Formula & Space group & System & Theory & Remark & Result \\
\hline
AuAg2 & P-3m1 & - & PBEsol+D3 & doubtful & average DOS within approximately ±0.4 eV of the Fermi level 0.276 states/eV per atom \\
TiMoS3Se & P3m1 & neutral Se-on-S antisite (site 2 of 3), 24-atom cell & r2SCAN & doubtful & average DOS within approximately ±0.4 eV of the Fermi level 0.273 states/eV per atom \\
Ti2NbAlC2 & P3m1 & neutral missing Ti atom (site 1 of 4), supercell size: 48 atoms & PBE & doubtful: the average over energy may be far from the value at the Fermi level itself, and can even change the other way & average DOS within approximately ±0.4 eV of the Fermi level 0.393 states/eV per atom \\
PtRu3Ni2Si3 & Amm2 & - & PBE & - & average DOS within approximately ±0.4 eV of the Fermi level 0.669 states/eV per atom \\
Fe2CoNi & Pmm2 & - & PBEsol & - & average DOS within approximately ±0.4 eV of the Fermi level 1.111 states/eV per atom; DOS spin polarization near EF -27.80 %; largest atomic spin magnetic moment 2.509 μB \\
PtGe2 & Pnnm & neutral Pt interstitial, 24-atom cell & PBE & - & average DOS within approximately ±0.4 eV of the Fermi level 0.324 states/eV per atom \\
Nb2AlC MAX phase & - & neutral Al antisite on the C site, supercell size: 32 atoms & PBE & - & average DOS within approximately ±0.4 eV of the Fermi level 0.371 states/eV per atom \\
corundum vanadium sesquioxide & R-3c & F-for-O substitution, 1-in-24 replacement & AM05 & - & average DOS within approximately ±0.4 eV of the Fermi level 0.567 states/eV per atom; DOS spin polarization near EF 17.35 %; net magnetic moment of the simulation cell (spin only) 17.35 μB; largest atomic spin magnetic moment 1.215 μB \\
CSi5 & C2/m & - & LDA & - & average DOS within approximately ±0.4 eV of the Fermi level 0.156 states/eV per atom \\
Si2CGe & P63mc & neutral Ge-on-C antisite, 32-atom cell & GFN1-xTB (tight binding) & - & average DOS within approximately ±0.4 eV of the Fermi level 0.149 states/eV per atom \\
TaMoN2 & P-3m1 & - & PBE & - & average DOS within approximately ±0.4 eV of the Fermi level 0.391 states/eV per atom \\
Cu2Al3 & R-3m & - & PBE+D3(BJ) & - & average DOS within approximately ±0.4 eV of the Fermi level 0.325 states/eV per atom \\
AuCuSn2 & P3m1 & neutral Cu antisite on the Sn site (site 4 of 6), supercell size: 36 atoms & PBEsol & - & average DOS within approximately ±0.4 eV of the Fermi level 0.351 states/eV per atom \\
pyrite iridium oxide & - & - & PBE & - & average DOS within approximately ±0.4 eV of the Fermi level 0.625 states/eV per atom \\
hexagonal Laves phase YOs2 & - & - & r2SCAN & - & average DOS within approximately ±0.4 eV of the Fermi level 0.866 states/eV per atom \\
CoAuAs2S2 & P21 & - & PBEsol & - & average DOS within approximately ±0.4 eV of the Fermi level 0.521 states/eV per atom \\